Zn2CdHgTeSe3 in Cm | Stillinger-Weber (force field) | bulk modulus B$_{0}$ 60 GPa
Bi$_{3}$S$_{3}$SbTe$_{3}$ in #8, P$_\text{S}$ (next to 3 Bi), 1-in-9 replacement | rev-vdW-DF2 (remark: doubtful) | total spin magnetic moment of the cell 0.001 μB | largest atomic spin magnetic moment 0.000 μB
ZrTe in P-6m2, Ag substituting for Zr, 1 in 18 | DFT-r2SCAN | substitutional energy 2.88 eV
Cu$_{2}$GeHgS$_{3}$Te in #8 | DFT-HSE06 | calculated E$_{g}$ 0.88 eV
As$_{5}$Ga$_{2}$In$_{4}$P in #5, Sn$_\text{In}$ (next to 3 As and 1 P), 1-in-12 replacement | MS-B86bl | calculated gap between the highest occupied and lowest unoccupied levels 0.000 eV
AlGeY in #139, V$_\text{Al}^{0}$, relative to the pure elements, supercell of 30 atoms | DFT-HSE06 (remark: doubtful: it includes the strain energy of another functional's geometry) | ΔE$_{f}$ 0.28 eV
GeSi$_{5}$ in #11, (010) slab, H-terminated 3.9 Å slab | HSE03 | calculated smallest direct gap 2.677 eV
GaMo$_{3}$Se$_{3}$ in #176, Zn$_\text{Ga}$, 1-in-4 replacement | PBEsol+DMFT | largest long-lived d-shell local moment in the paramagnetic state 0.047 μB | largest instantaneous d-electron local moment 1.719 μB